Simulation summary

crystal  system  method  remark  result
the aqueous cleavage of the Si-Si bond of SiF-Si under the dimer of a nine-atom cage cut from Si(100) and capped with H (a cluster model of silicon) by water  3 further explicit waters, in pure water, direct path with no adduct  ωB97M-V/C-PCM//B3LYP-D4  this method missed its lab check; the change with temperature is unreliable; a structure keeps a stray imaginary mode; the vibrations don't confirm a saddle; a lower path may exist  log10 of the Eyring rate per bond in s⁻¹ (80 °C, in pure water) -4.8; log10 of the Eyring rate per bond in s⁻¹ (160 °C, in pure water) -3.1
surface vacancy V_Si on L1_2-structured Ni3Si(100) with both Ni and Si in the top layer  most stable of the surface-atom displacements tried in the original surface cell  RPBE  not checked against measurements; uses lower magnetic states in which it wasn't relaxed  effective formation energy (against the bulk, stoichiometric crystal at 300 °C) 0.64 eV
gaseous GaH2I  name: dihydridoiodogallium  ωB97X-D3(BJ)  -  Hirshfeld charge on the Ga atom 0.39 e; Hirshfeld charge on each H atom -0.11 e; Hirshfeld charge on the I atom -0.17 e
aqueous conversion of [MoO3F(H2O)]⁻ (distorted trigonal bipyramidal, singlet) to [MoO2F(OH)2]⁻ (square pyramidal, singlet)  any H2O consumed or released counted as liquid water  PBE0-D3(BJ)/SMD//B3LYP-D4 with no outer waters  not checked against measurements  standard Gibbs energy change at 25 °C 7.7 kJ/mol